First-principles data

PBEsol+DMFT predicts that CaMnSb2 (space group P4/nmm) (biaxial ε∥ = +3%, (001) plane) has a largest screened d-shell local moment in the paramagnetic phase of 4.669 μ_B and a largest instantaneous d-shell magnetic moment of 4.707 μ_B.